Task: estimate the r2SCAN, of the electrons alone, at long wavelengths result for DyNbO4 in I41/a.
Answer: birefringence 0.068 and refractive index 2.110

Task: estimate the r2SCAN, of the electrons alone, at long wavelengths result for cubic Bi4Si3O12 (bismuth orthosilicate) in I-43d.
Answer: birefringence 0.000 and refractive index 1.983
When it is measured, the refractive index is 2.05 (eulytine, at 589 nm).

Task: estimate the r2SCAN, of the electrons alone, at long wavelengths result for tetragonal Ba2O5Sr in I4/mmm.
Answer: birefringence 0.097 and refractive index 1.870

Task: estimate the r2SCAN, of the electrons alone, at long wavelengths result for BaTa2O6 in Pbam.
Answer: birefringence 0.185 and refractive index 2.123

Task: estimate the r2SCAN, of the electrons alone, at long wavelengths result for monoclinic Ca2FMgO5Ta in Pc.
Answer: birefringence 0.093 and refractive index 1.867

Q: What does HSE06, of the electrons alone, at long wavelengths give for orthorhombic ScAlO3 (scandium aluminate) in Pnma?
A: The birefringence is 0.101 and the refractive index is 1.814.

Q: What does r2SCAN, of the electrons alone, at long wavelengths give for Bi2Al4O9 in Pbam?
A: The birefringence is 0.082 and the refractive index is 1.988.

Q: What does r2SCAN, of the electrons alone, at long wavelengths give for tetragonal ScTaO4 (scandium tantalate) in I4_1md?
A: The birefringence is 0.079 and the refractive index is 2.186.

Task: estimate the r2SCAN, of the electrons alone, at long wavelengths result for orthorhombic LaTaO4 (lanthanum tantalate) in Pna2_1.
Answer: birefringence 0.061 and refractive index 2.171

Task: estimate the HSE06, of the electrons alone, at long wavelengths result for CaHfTa2O8 in C2/c.
Answer: birefringence 0.076 and refractive index 2.018

Task: estimate the HSE06, of the electrons alone, at long wavelengths result for Sc2TiO5 in Cmcm.
Answer: birefringence 0.060 and refractive index 2.015

Q: What does r2SCAN+U, of the electrons alone, at long wavelengths give for rhombohedral Ba3Mo2O9 in R-3c?
A: The birefringence is 0.018 and the refractive index is 2.027.

Task: estimate the HSE06, of the electrons alone, at long wavelengths result for orthorhombic O5Sm2Ti in Pnma.
Answer: birefringence 0.019 and refractive index 1.971

Q: What does HSE06, of the electrons alone, at long wavelengths give for monoclinic Ca2Ga3HfLaO14Si2 in C2?
A: The birefringence is 0.038 and the refractive index is 1.785.

Task: estimate the r2SCAN, of the electrons alone, at long wavelengths result for monoclinic O6Te2Zr in P2_1/c.
Answer: birefringence 0.239 and refractive index 2.093

Task: estimate the r2SCAN, of the electrons alone, at long wavelengths result for tetragonal Ba2HfO4 in I4/mmm.
Answer: birefringence 0.026 and refractive index 2.018